vdW-DF-cx gives Rb2WTlF6 in Fm-3m a DOS within ~0.2 eV of EF of 1.593 states/eV per atom.
rev-vdW-DF2 gives bct Sn in I4/mmm a DOS within ~0.2 eV of EF of 0.537 states/eV per atom and a mean Fermi velocity ⟨vF⟩ of 14.81 10⁵ m/s.
r2SCAN meta-GGA predicts that Al2Mo3Nb3 in Pmm2 has a DOS within ~0.2 eV of EF of 0.874 states/eV per atom.
LDA (VWN) gives WTaS2Se2 in P3m1 (at 4 GPa) a DOS within ~0.2 eV of EF of 0.441 states/eV per atom.